| crystal | symmetry | functional | theoretical E$_{g}$ [eV] |
|---|---|---|---|
| hexagonal SrAgAs | P$\bar{6}$m2, No. 187 | TM | 0.00 |